First-principles data

We ran MACE-MPA-0 (machine-learned potential) on ScGa₃O₆ (space group R3, rhombohedral) and found that its Voigt–Reuss–Hill shear modulus is 74.69 GPa, its Young's modulus (Voigt–Reuss–Hill average) is 197.0 GPa, its largest normal-mode wavenumber at the simulation cell's Brillouin-zone center is 636.6 cm-1, its energy relative to the composition-weighted average of Sc₂O₃ and Ga₂O₃ in their R3̄c forms is 25.08 meV per atom, its VRH Poisson's ratio is 0.319 and its longitudinal sound speed in the polycrystalline material is 7.113 km/s.
We ran rSCAN on Li₂PtF₆ (space group P4₂/mnm, tetragonal) (remark: doubtful: it includes the strain energy of another functional's geometry) and found that its formation energy per atom is -2.4 eV/atom.